HSE06 on r2SCAN geometries gives an O atom (bonded to 1 In, 1 Ga and 1 Zn at 1.83 to 2.06 Å) in amorphous InGaZnO4 of low density (4.75 g/cm³) (defect-free, quenched sample 1) (remark: such values missed their lab check; a learned potential made the glass) a quadrupole coupling C_Q of ¹⁷O of 5.27 MHz. r2SCAN+rVV10 predicts that the ligand transfer F* + AlCl(CH3)2 → CH3* + AlFCl(CH3), which hands CH3 to a top Hf atom (originally bonded to 5 F and 1 O) on a-HfO₂ surface, F surface density 6.7 nm⁻² (1.19 nm^2 surface supercell) (remark: this method missed its lab check on barriers; one patch of a glass that a learned potential made; the barrier may be largely the molecule's release from another site; the surface is metastable, as it has a lower form) has an activation barrier (from the adsorbed state) of 0.83 eV, a transition-state energy (relative to the separated reactants) of -1.14 eV, a reverse barrier (from the adsorbed products) of 0.31 eV and an overall barrier (largest rise from any state to a later one, desorption included) of 2.31 eV. hybrid DFT (HSE06) predicts that an O vacancy in rutile GeO₂ (charge +1, spin 1/2, about C2v symmetry, nucleus: Ge with 5 O at 1.78 to 1.85 Å, 3.7 Å from the atom with the most spin) (remark: this charge is never the stable one) has a quadrupole coupling eQVzz/h of ⁷³Ge of -25.1 MHz, a field-gradient asymmetry η of 0.69, a net spin on the atom (in its Voronoi cell) of 0.060 electrons, a net s spin on the atom (in its PAW sphere) of 0.004 electrons, a net p spin on the atom (in its PAW sphere) of 0.006 electrons and a net d spin on the atom (in its PAW sphere) of 0.004 electrons. ωB97X-D3(BJ) predicts that the complexed product pair [Al(CH₃)₂(OH)···Si(CH₃)(OSiH₃)₃] from the reaction of Al(CH₃)₃ with Si(OH)(OSiH₃)₃ in the gas phase (singlet; second reactant: a molecular model of a lone silanol; surface modeled: silica) has a Al-C distance (bond that the reaction breaks) of 3.48 Å, a Al-C Mayer bond order (bond that the reaction breaks) of 0.03, a Si-O distance (bond that the reaction breaks) of 4.03 Å, a Si-O Mayer bond order (bond that the reaction breaks) of 0.00, a Al-O distance (bond that the reaction forms) of 1.82 Å and a Al-O Mayer bond order (bond that the reaction forms) of 0.74. r2SCAN+rVV10//rev-vdW-DF2 predicts that dissociation of adsorbed cyclo[C(CH₂CH₃)CH₂CH₂CH₂CH₂] into cyclo[C(CH₂CH₃)CH₂CH₂CH₂CH]* and H* on Mo(110) (remark: not checked against measurements) has a reaction energy (each species adsorbed separately) of -0.91 eV. hybrid DFT (HSE06) gives CoGe₂Y [Cmcm, No. 63] (after r2SCAN structural relaxation, unit cell with c < a < b) a product ρλ of resistivity and mean free path (constant mean free path, along a) of 11.7 ×10⁻¹⁶ Ω m², a product ρλ of resistivity and mean free path (constant mean free path, along b) of 37.7 ×10⁻¹⁶ Ω m², a product ρλ of resistivity and mean free path (constant mean free path, along c) of 9.34 ×10⁻¹⁶ Ω m² and a product ρλ of resistivity and mean free path (constant mean free path, from the conductivity's mean over directions) of 13.7 ×10⁻¹⁶ Ω m². RPBE//rev-vdW-DF2 gives SiFCH₃* dissociation to CH₃* + SiF* on NiSi₂(111)-Si (remark: not checked against measurements) a reaction energy (each species adsorbed separately) of -0.05 eV. harmonic transition-state theory on RPBE//rev-vdW-DF2 predicts that Ti(HCl)(NH)Cl₂* dissociation into Ti(NH)Cl₂* and HCl* on the N/Ti-terminated TiN(100) surface (remark: freeing the products takes more than this barrier; a reactant or product has no intact minimum) has a log10 of the forward rate constant in s⁻¹ (200 °C) of 13.0, a log10 of the forward rate constant in s⁻¹ (300 °C) of 13.1 and a log10 of the forward rate constant in s⁻¹ (400 °C) of 13.1. hybrid DFT (HSE06) predicts that interstitial Si in sphalerite TeZn (remark: a lower state may be missing; spin-orbit coupling matters here, and is left out; this method missed its lab check) has a transition level above valence band (+2/0) of 1.20 eV and a transition level below conduction band (+2/0) of 1.13 eV. scalar-relativistic MP2 gives a neutral Sc atom interacting with a neutral In atom in vacuum (lowest state found, referenced to the free atoms) (remark: not checked against measurements) an interaction energy (2.4 Å apart) of 0.148 eV and an interaction energy (2.6 Å apart) of -0.323 eV. hybrid DFT (HSE06) predicts that a Si vacancy near the HfO₂/Si(001) interface (in Si, d = 3.1 Å from interface 1 (top Si(001) face/HfO₂), site CN = 4 (Si)) (remark: one site in one model; the carrier is trapped on other atoms nearby) has a net spin moment (charge state +1) of 1 μB, a shortest distance across the vacancy, Si-Si (charge state +1) of 2.42 Å and a largest Hirshfeld spin of one atom, on Si (charge state +1) of 0.47 μB. transition-state theory on optB88-vdW//r2SCAN+rVV10 predicts that tricarbonyl(1,3-cyclohexadiene)ruthenium adsorbed on methylated amorphous SiO2 (a model of SiOCH), with 2.8 Si-CH3 and 1.4 OH per nm² (1.45 nm² cell, gas at 10 Pa) (remark: not checked against measurements; one patch of a glass that a learned potential made; the slab may have a lower form) has a log10 of the equilibrium fractional coverage by the intact molecule, ignoring reactions (250 °C) of -7.1. hybrid DFT (HSE06) gives Au substituting for Ga in wurtzite GaN [P6₃mc, No. 186] (net spin moment: 1 μB for charge -1, 0 μB for charge -2) a transition level above valence band (-1/-2) of 2.21 eV and a transition level below conduction band (-1/-2) of 1.00 eV. r2SCAN with HSE06 band edges gives Cr substituting for Ga in β-Ga₂O₃ (4i site, CN = 6 (O), d_avg = 2.00 Å, each μ equal to that of the pure element) (remark: not checked against measurements) a formation energy with Fermi level in mid gap of -0.88 eV and a most stable charge with Fermi level in mid gap of 0.00 e. RPBE gives WSi2 [I4/mmm] (C11b structure, in uniaxial strain normal to (110), lateral lattice held) (remark: past the first instability in r2SCAN) a true tensile stress (at 30% tensile strain) of 36.8 GPa. scalar-relativistic CCSD(T) gives a neutral Rh atom interacting with a neutral Tl atom in vacuum (lowest state identified, atoms colliding head-on, vs. initial relative kinetic energy) (remark: not checked against measurements; lacks spin-orbit coupling, which matters here) a distance of closest approach (at 1 eV) of 2.009 Å, a distance of closest approach (at 3 eV) of 1.914 Å, a distance of closest approach (at 10 eV) of 1.741 Å, a distance of closest approach (at 30 eV) of 1.527 Å and a distance of closest approach (at 100 eV) of 1.255 Å.